Simulation summary

Within DFT (r2SCAN), CsLiIn2Br8 (R32) is found to have a band gap E<sub>g</sub> neglecting spin-orbit coupling (r2SCAN) of 3.28 eV.
trigonal Cu<sub>2</sub>ScAlO<sub>4</sub> (P-3m1) was studied in DFT (r2SCAN), where its band gap E<sub>g</sub> neglecting spin-orbit coupling (r2SCAN) equals 2.20 eV.
Cs2UF8 (Imm2) was studied in DFT (r2SCAN), where its band gap E<sub>g</sub> neglecting spin-orbit coupling (r2SCAN) equals 3.26 eV.
Within DFT (r2SCAN), monoclinic NaHgBrF<sub>2</sub> (P2<sub>1</sub>/m) is found to have a band gap E<sub>g</sub> neglecting spin-orbit coupling (r2SCAN) of 2.62 eV.
monoclinic C<sub>10</sub>H<sub>10</sub>N<sub>4</sub>O<sub>4</sub>S<sub>2</sub> (P2<sub>1</sub>/c) was studied in DFT (r2SCAN), where its band gap E<sub>g</sub> neglecting spin-orbit coupling (r2SCAN) equals 2.55 eV.
tetragonal ScGeSbO<sub>6</sub> (P4<sub>2</sub>nm) was studied in DFT (r2SCAN), where its band gap E<sub>g</sub> neglecting spin-orbit coupling (r2SCAN) equals 2.68 eV.
Within DFT (r2SCAN), monoclinic C<sub>13</sub>H<sub>9</sub>Cu<sub>2</sub>IN<sub>4</sub> (P2<sub>1</sub>/m) is found to have a band gap E<sub>g</sub> neglecting spin-orbit coupling (r2SCAN) of 1.41 eV.
Within DFT (r2SCAN), tetragonal ordered Ba<sub>0.2</sub>Sr<sub>0.4</sub>Ca<sub>0.4</sub>F<sub>2</sub> (I4/mmm) is found to have a band gap E<sub>g</sub> neglecting spin-orbit coupling (r2SCAN) of 7.18 eV.
monoclinic Tl<sub>3</sub>La<sub>2</sub>BiSe<sub>6</sub> (C2/m) was studied in DFT (r2SCAN), where its band gap E<sub>g</sub> neglecting spin-orbit coupling (r2SCAN) equals 1.22 eV.
monoclinic Cd<sub>2</sub>(SO<sub>4</sub>)(OH)<sub>2</sub> (C2/c) was studied in DFT (r2SCAN), where its band gap E<sub>g</sub> neglecting spin-orbit coupling (r2SCAN) equals 3.37 eV.
C21H19P (P1) was studied in DFT (r2SCAN), where its band gap E<sub>g</sub> neglecting spin-orbit coupling (r2SCAN) equals 2.88 eV.
LaMgON (Pmc21) was studied in DFT (r2SCAN), where its band gap E<sub>g</sub> neglecting spin-orbit coupling (r2SCAN) equals 1.35 eV.